* HgCdSTe in R3m: SevenNet-0 (machine-learned potential) formation enthalpy -0.34 eV atom⁻¹